Calculated properties

A Ga atom (neighbours O at 1.79, 1.89 and 1.96 Å; H at 1.61 Å; nearest metal Zn at 2.68 Å; 1.61 Å from the defect) at interstitial H (charge -1; as H on metal; nearest metals Ga at 1.6 Å, Zn at 1.7 Å, In at 2.9 Å, Zn at 3.0 Å and Zn at 3.5 Å) in amorphous-phase InGaZnO4 was studied in HSE06 on r2SCAN geometries (remark: such values missed their lab check; a learned potential made the glass; usually not the lowest form at this charge; includes a lasting rearrangement of the glass; the sign means little, as η is near 1), where its quadrupole coupling C_Q of ⁷¹Ga equals 27.0 MHz and its field-gradient asymmetry η equals 0.89.